Formula & Case & Functional & Remark & Result \\
\hline
amorphous SiO$_{2}$ with a surface OH density of 4.1 nm⁻² & band of the torsion of OH bonded to Si (one mode per cell) at the reacting site after the step O-H* + O-MoOCl3* → (O)2MoOCl2* + HCl (earlier: MoOCl4 binds at O-H and loses Cl as HCl), supercell cross-section 1.5 nm² & GGA-PBEsol & not checked against measurements; one small patch, and a learned potential made the glass; another conformer than in r2SCAN+rVV10; the product may have lower forms; less sure, as it couples to atoms that were held & IR intensity per cell from the dynamic dipole normal to the surface 11 km/mol \\
Si(001)-(2×1) slab with the remaining surface sites passivated by hydrogen & band of the symmetric Ge-Si stretch of Si bonded to two Cl and two Ge (mixed with the symmetric Si-Cl stretch of Cl bonded to Si; one mode per cell) at the reacting site after the step SiCl2(g) → SiCl2* (at the two atoms of one dimer (bare Ge and bare Ge)), supercell cross-section 2.4 nm² & rev-vdW-DF2 & not checked against measurements; the product may have lower forms; less sure, as it couples to atoms that were held & IR intensity per cell from the dynamic dipole normal to the surface 2.4 km/mol \\
(0001) surface of β-Si$_{3}$N$_{4}$ bearing 6.0 NH$_{2}$ and 6.0 NH per square nanometer & band of the rock of CH3 bonded to N (mixed with the antisymmetric N-C stretch of CH3 bonded to N; the lower in wavenumber of 2 such; 10 modes per cell) at the reacting site after the step N-H* + Hf(NMe2)4 → N-Hf(NMe2)3* + HNMe2, supercell cross-section 1.5 nm² & GGA-PBEsol & not checked against measurements; the product may have lower forms; rough, from few k-points & infrared intensity per cell, sum of the two in-plane polarizations 84 km/mol \\